According to r2SCAN+D3(BJ), Ca₅OSe₄ (space group I4̄m2) has a theoretical band-gap energy of 3.23 eV. According to HISS, HgCd₃Sb₄As₃P (space group R3m) has a theoretical band-gap energy of 0.00 eV. At the DFT-HSE06 level, In₂Mg₆La (space group P4/mmm) shows a theoretical band-gap energy of 0.00 eV. At the r2SCAN0 level, MgTe (space group R3m) (under biaxial strain of -1% in the (0001) plane) (remark: doubtful: the k-mesh, or the interpolation on it, may be too coarse) shows a theoretical band-gap energy of 4.38 eV. In experiments on unstrained MgTe (phase not stated), the band gap is 3.6 eV. According to DFT-HSE06, NiB₄ (space group R3̄m) (under biaxial strain of -1% in the (0001) plane) has a theoretical band-gap energy of 0.00 eV. At the rVV10 level, Mo₃NbS₄Se₂Te₂ (space group P3m1) shows a theoretical band-gap energy of 0.00 eV. At the DFT-HSE06 level, ilmenite NbLiO₃ (under biaxial strain of +1% in the (0001) plane) shows a theoretical band-gap energy of 5.47 eV. Experiment gives unstrained NbLiO3 (R3c) a band gap of 4.0 eV (approximate value). At the DFT-PBEsol level, zinc-blende SiGe (+2.4% biaxial (110) strain at constant perpendicular cell length) shows a theoretical band-gap energy of 0.37 eV. Experimentally, Si0.5Ge0.5 (alloy, amorphous) has an optical gap of 1.43 eV (film, hydrogenated a-Si,Ge:H, about 50 at.% Ge, magnetron sputtered, Tauc plot). According to HSE12s+SOC, Ta₂HfCN₂ (space group I4mm) has a theoretical band-gap energy of 0.00 eV. At the PBEsol+DMFT level, Zn₃MnTe₄ (space group P4̄2m) (under biaxial strain of +1.6% in the (110) plane) shows a theoretical band-gap energy of 1.37 eV. At the r2SCAN0 level, PbSrF₆ (space group R3̄) (lattice parameters set to SrSnF₆ values) shows a theoretical band-gap energy of 7.49 eV. At the AM05 level, CaCu2Zn2 (space group I4/mmm) shows a theoretical band-gap energy of 0.00 eV. According to DFT-HSE06, Cu₄MgP₂ (space group P4₂/mnm) (under biaxial strain of -2.4% in the (001) plane) has a theoretical band-gap energy of 0.00 eV. According to HISS, Al₂GaMgSr (space group Imm2) has a theoretical band-gap energy of 0.00 eV. According to DFT-HSE06, AuCuBa₄O₄Cl₂ (space group C2/m) has a theoretical band-gap energy of 3.54 eV. At the DFT-PBEsol level, In₂Nb₅Ta (space group I4/mmm) shows a theoretical band-gap energy of 0.00 eV. At the vdW-DF-C09 level, Al₂AuAgLa₈ (space group I4/mmm) (+4.5% shear, axes [100] and [001]) shows a theoretical band-gap energy of 0.00 eV. At the r2SCAN+D3(BJ)-ATM level, NbLuO₄ (space group C2/m) shows a theoretical band-gap energy of 3.76 eV. According to DFT-r2SCAN, ScFeO3 (space group Amm2) (on the lattice of TiFeO3) has a theoretical band-gap energy of 0.34 eV. According to PBE0, Pt₃TiZr₂GeSi₂ (space group Imm2) (+2.25% shear, axes [010] and [001]) has a theoretical band-gap energy of 2.27 eV. According to DFT-HSE06, Al₃In₃NP₅ (space group P3m1) (+1.5% uniaxial deformation along [11̄00], cell otherwise fixed) has a theoretical band-gap energy of 0.27 eV. According to r2SCAN+SOC, Au₂GeSe₂Te (space group Imm2) has a theoretical band-gap energy of 0.00 eV. According to DFT-HSE06, La₂CaGeO (space group P4/mmm) has a theoretical band-gap energy of 0.00 eV. According to DFT-HSE06, CdGa2Te4 (space group P-42m) has a theoretical band-gap energy of 1.36 eV.